Simulation summary

Compound	Space group	expt.	Functional	Heat of formation [eV atom⁻¹]
Cu₃FeGeS₅	P1, No. 1	-	r2SCAN	-0.45
thallium sesquioxide	Fddd, No. 70	Tl2O3 (Ia-3): formation enthalpy -390.6 kJ/mol (298 K)	r2SCAN	-0.64
CoAlSi	P4mm	-	r2SCAN	-0.34
Na₃TlBr₄	Pm3̄m, No. 221	-	r2SCAN	-1.54
Ir₂SbAsTe₂	P2₁, No. 4	-	r2SCAN	-0.47
HfSiS₃	P2₁/m, No. 11	-	r2SCAN+rVV10	-1.19
MgHAsO₄	P2/c, No. 13	-	r2SCAN+D3	-1.81
TlMnO₃	R3̄, No. 148	-	r2SCAN+U	-1.41
LS2	P4̄, No. 81	Li2Si2O5 (phase not stated): formation enthalpy -2560.9 kJ/mol (single crystal, 298.15 K, solution calorimetry)	r2SCAN	-2.75
antimony(III) sulfide	Cm, No. 8	Sb2S3 (amorphous): formation enthalpy -0.3053 eV/atom (298 K, orange)	r2SCAN+rVV10	-0.28
Na₂AgBi	Cmme, No. 67	-	r2SCAN+rVV10	-0.28
KNaCdTe₂	Cccm, No. 66	-	r2SCAN	-0.96
PCl₄	Cm, No. 8	-	r2SCAN+D4	-0.78
LiMnF4	P21/c	-	r2SCAN	-2.98
CaGe2F6	Fdd2	-	PBE	-2.72
GaAlAs₂	R3m, No. 160	-	r2SCANh	-0.57